strontium tin oxide (Imma, No. 74), +3.6% axial strain along [010] at fixed cross-section / r²SCAN / CBM effective mass: 0.32 m₀